Simulation summary

Al-La compound Al2La (Fd-3m), randomly distributed substitutional Al on La sites, defect-to-lattice-site ratio 5.9:100, corresponding to 18% of the lanthanum positions by PBEsol → shortest distance from La to the nearest La 3.38 Å, shortest distance from La to the nearest Al 3.13 Å, shortest distance from Al to the nearest Al 2.67 Å
(2×1)-reconstructed Ge(100) surface with one Ge–OH and one Ge–H per dimer, all Ge–OH on the same side of the row, C atom (in CHO; bonded to H and O, and to O of the surface) of reacted CO (turned into CHO2 (with OH from the slab, on Ge)), surface coverage 0.78 nm⁻² by r²SCAN ΔSCF on r²SCAN+rVV10 geometries (remark: other products may be lower; less sure, as electrons probably drifted into a level that the hole pulls down) → core-level C 1s binding energy (from the vacuum level of the adsorbate-free surface, calibrated to one measured line) 292.76 eV